Calculated properties

With HSE06 on r²SCAN geometries, we obtain for a Ga atom (neighbours O at 1.89, 1.90, 1.97 and 2.01 Å; H at 1.62 Å; nearest metal Ga at 2.97 Å; 1.62 Å from the defect) at an O vacancy holding two H (charge 0; as two H on metals; the missing O was bonded to 3 Ga; nearest metals Ga at 1.7 Å, Ga at 1.9 Å, Ga at 2.0 Å, Ga at 3.2 Å and Zn at 3.2 Å) in amorphous Ga-Zn oxide (Ga:Zn = 5:1) (remark: such values missed their lab check; a learned potential made the glass; includes a lasting rearrangement of the glass) a ⁷¹Ga quadrupolar coupling constant C_Q of -19.3 MHz and an asymmetry parameter of the nuclear quadrupole interaction of 0.78.
Calculations on a lone Cu adatom on an octahedrally coordinated (1T) ZrS2 monolayer with PBEsol (remark: the same calculation in r2SCAN+rVV10 missed its lab check on barriers) yield an adatom migration barrier for hopping in the most favourable direction of 0.682 eV.
Calculations on wurtzite GaN alloyed with Zn and W at 37.5% and 12.5% of the cation sites, respectively (zero pressure, one Ga24Zn18W6N48 SQS, single-domain state) with HSE06 (remark: not checked against measurements) yield an e33 piezoelectric coefficient of 0.57 C m⁻², an e31 piezoelectric coefficient of -0.20 C m⁻², an e15 piezoelectric coefficient of -0.11 C m⁻² and an effective thin-film piezoelectric coefficient e31,f of -0.40 C m⁻².
With r²SCAN+rVV10//rev-vdW-DF2, we obtain for SiF3CH3* dissociation to CH3* and SiF3* on the mixed Ni/Si termination of NiSi(010) (b < a < c setting) (remark: not checked against measurements) an energy change of the surface reaction, each species adsorbed on its own of -0.86 eV.
With r²SCAN+rVV10, we obtain for In/Au(111) (single adatom, B step, triangular microfacet) an energy change on moving from the terrace to the foot of the step of -0.469 eV.
Calculations on the gas-phase reaction of WO2Cl2 with CH3CH(CH3)OH giving WO2(CH3CH(CH3)O)Cl and HCl with PW6B95-D3(BJ)//ωB97X-D3(BJ) (remark: the same calculation in ωB97M-V missed its lab check on transition metals' reaction enthalpies) yield an enthalpy of reaction at 298 K of -9.3 kJ/mol.
With r²SCAN ΔSCF on r²SCAN+rVV10 geometries, we obtain for a surface O atom (bonded to Ga and In, and to Sn of the adsorbate; 0.3 Å below the adsorbate-free surface's top heavy atom) beside the adsorbed product of the step O-SnBr3* + H2O → O-SnBr2(OH)* + HBr (earlier: SnBr4 binds at O-H and loses Br as HBr) on InGaZnO4 (amorphous, 6.9 surface OH per nm²) (adsorbed at an areal density of 0.86/nm²) (remark: its lab check passed, but had no case like this; one small patch, and a learned potential made the glass; the surface is metastable, as it has a lower form; the product may have lower forms) an O 1s core-level binding energy (CLBE, from the surface's pre-adsorption vacuum level, aligned to one measured peak) of 535.26 eV, an O 1s core-level shift with respect to the substrate line of 0.71 eV, an initial-state term of ΔEB(O 1s) relative to the substrate line of 0.49 eV and a relaxation contribution to the O 1s chemical shift with respect to the substrate peak of 0.22 eV.
Calculations on thermal ALD of NiAl on its own Al-terminated (100) surface, Ni(EtCp)2 then Al(CH3)3 (doses: 10 Pa for 2 s then 100 Pa for 10 s, with 5 s purges) with a mean-field microkinetic model on optB88-vdW//rev-vdW-DF2 (worse than guessing on published processes) (remark: this model missed its lab check; the model has no sink for the precursor's carbon, so any that stays limits growth; saturation is unsure, as dense layers rebuild the surface; no growth of NiAl, with solid C favoured; that may be false, as this functional puts deposition too far uphill; not yet steady) yield a net GPC (Al, 100 °C) of 0.011 atoms/nm², a net GPC (Ni, 100 °C) of 0.012 atoms/nm², a net GPC (Al, 300 °C) of 0.029 atoms/nm² and a net GPC (Ni, 300 °C) of 0.00 atoms/nm².